{"compound": "monoclinic AlHgInTe4", "space_group": "No. 5", "method": "SCAN", "remark": "doubtful: it includes the strain energy of another functional's geometry", "excess enthalpy over a mechanical mixture of I-4 HgAl2Te4 and I-4 HgIn2Te4 [meV per atom]": -2.455}
{"compound": "monoclinic Al3Hg2InTe8", "space_group": "No. 5", "method": "PBE+D3(BJ)", "remark": "doubtful: it includes the strain energy of another functional's geometry", "excess enthalpy over a mechanical mixture of I-4 HgAl2Te4 and I-4 HgIn2Te4 [meV per atom]": 4.244}